DFT results

According to r²SCAN+rVV10, LiNdSb<sub>2</sub> (P4/nmm) has an energy released on N<sub>2</sub> uptake of 0.57 eV per molecule.
According to r²SCAN+rVV10, cubic CsTlI₃ (Pm-3m) has a net spin moment of 0.0 μB/atom.